DFT results

Pt2NiGa in P4/mmm, [001], [100] shear strain component = +6.75%
functional: SCAN+rVV10
calculated band gap Eg: 0.00 eV

RuCu2Ti in F-43m
functional: HSE06
calculated band gap Eg: 0.00 eV

BaSn3Te4 in Pm-3m
functional: HSE06
calculated band gap Eg: 0.61 eV

CsRbLi4As2 in Pmm2
functional: DD-r2SCANH
calculated band gap Eg: 1.82 eV

Pd5Ag2Cu in I4/mmm
functional: HSE06
calculated band gap Eg: 0.00 eV

Pb2Ge3C in Cm, under 2 GPa pressure
functional: LDA
calculated band gap Eg: 0.00 eV

Y4ZrTiZn6 in C2/m
functional: HSE06
calculated band gap Eg: 0.00 eV

Lu2O2Te in P-3m1, -1% biaxial strain in the (10-10) plane
functional: HSE06
calculated band gap Eg: 1.04 eV

Cd2YBiO6 in R3
functional: GW (G0W0@r2SCAN)
calculated band gap Eg: 2.62 eV

GaAlO2 in R-3m, -1.2% uniaxial strain along [1-100]
functional: PBEsol
calculated band gap Eg: 0.00 eV

TaF4 in I4/mmm
functional: HSE06+D3(BJ)
calculated band gap Eg: 0.00 eV

Sc6N3SO2 in C2/m
functional: HSE06
calculated band gap Eg: 0.00 eV

GaAlN2 in P4/mmm, -3% uniaxial strain along [100]
functional: AM05
calculated band gap Eg: 0.97 eV

CaGa2Sb2O7 in R32
functional: OFR2
calculated band gap Eg: 3.14 eV

NbBSe in R-3m, -0.75% axial strain in the [1-100] direction
functional: HISS+SOC
calculated band gap Eg: 0.00 eV

ordered In0.5Al0.5Sb in R3m
functional: RS-DDH
calculated band gap Eg: 0.86 eV

CsLi2Sb in R-3m
functional: PBEsol
calculated band gap Eg: 0.61 eV

AtCl3 in Cmc21, [100], [001] shear strain component = +1.8%
functional: HSE06+D3
remark: doubtful: it relaxed to a cell whose proportions differ from the given one's by over 8%
calculated band gap Eg: 2.50 eV

Ba4PI4Br in C2/m, (100) plane strained biaxially by -1.6%
functional: HSE06
calculated band gap Eg: 2.32 eV

ScAg2Sb in P4/mmm
functional: rev-vdW-DF2
calculated band gap Eg: 0.00 eV

Mg2ZnO3 in I4/mmm
functional: LDA
calculated band gap Eg: 2.41 eV

BaAu2P2 in I4/mmm
functional: TM
calculated band gap Eg: 0.00 eV

HfTaSi2 in P4/mmm
functional: HSE06
calculated band gap Eg: 0.00 eV

KLiO in F-43m
functional: HSE06
calculated band gap Eg: 3.78 eV

Cu2ZnSiS4 in Pc, -2% axial strain in the [100] direction
functional: DD-RSH-CAM
calculated band gap Eg: 3.75 eV
measured: unstrained Cu2ZnSiS4 (orthorhombic, wurtzite-derived, Pmn21): band gap 3.25 eV

CdHg2Zn2Se5 in R3m
functional: B1WC
calculated band gap Eg: 0.59 eV

Rh2CuAl2 in P3m1
functional: HSE12s
calculated band gap Eg: 0.00 eV

W2IrAg in Pmmm
functional: HSE06
calculated band gap Eg: 0.00 eV

Ga4As2PSb in I-4
functional: PBEsol
calculated band gap Eg: 0.39 eV

NiPtCuAl in Pmmm, using the AgPtCuAl cell parameters
functional: SCAN
calculated band gap Eg: 0.00 eV

As4Se3Te3 in Cm, -3% biaxial strain in the (100) plane, other dimensions held
functional: HSE06+D3(BJ)
calculated band gap Eg: 0.64 eV
measured: unstrained As2Se1.5Te1.5 (alloy, amorphous): optical gap 0.94 eV (optical absorption edge)

Ag2CdSe4 in I41/a
functional: HSE06
remark: doubtful: the cell's symmetry or starting geometry may have kept it from a lower structure
calculated band gap Eg: 0.00 eV